DFT results

compound	space group	case	method	result	observed
cubic V6IrSi	#200	-	r2SCAN meta-GGA	net magnetic moment 0.00 μB/atom	-
NbVO4	P212121	-	HSE06+D3	calculated least direct gap 1.85 eV; density 5.13 g/cm³	-
monoclinic Na2TlAg3S3	#11	-	r2SCAN+rVV10	formation energy -0.54 eV/atom	-
monoclinic Mn3Br5	#6	-	PBE+U	formation energy -0.99 eV/atom	-
tetragonal ErPt3Si	#99	-	DFT (PBE)	volume 17.8 Å³/atom	-
L21 Co2CrAl	-	-	DFT (PBE)	largest atomic moment 1.45 μB; magnetisation 0.75 T; size of the spin polarisation at Fermi level 100 %; lead of parallel spins over the best other order 69 meV per magnetic atom	saturation moment per atom 0.388 μB (ground state)
La8Mg3NiMn4O24	R-3	-	r2SCAN+rVV10	largest atomic moment 2.50 μB; magnetisation 0.20 T; lead of parallel spins over the best other order -4 meV per magnetic atom	-
TaOCl2	P6/mmm	start: HSE06	GW (G0W0 from HSE06)	calculated band gap 2.48 eV	-
BaSiB2O6	P21/c	-	r2SCAN meta-GGA	volume 11.6 Å³/atom	-
trigonal Cs2TlBiBr6	#164	-	r2SCAN+rVV10	formation energy -1.36 eV/atom	-
tetragonal Ag2MoCl4	#124	-	r2SCAN+U+rVV10	density 4.45 g/cm³; energy above competing phases 176 meV/atom	-
PdCrO4	Imma	-	r2SCAN meta-GGA	volume 12.2 Å³/atom	-